DFT results

At the r2SCAN+rVV10 level, NbVO4F2 (P3221) shows a formation energy of -2.89 eV per atom. At the r2SCAN+rVV10 level, MgZrTe₃ (No. 70) shows a formation energy of -0.97 eV per atom. At the r2SCAN meta-GGA level, BaMn₃S₄ (No. 62) shows a formation energy of -1.34 eV per atom. At the r2SCAN meta-GGA level, Tl₃HSe₂O₈ (No. 12) shows a formation energy of -0.88 eV per atom.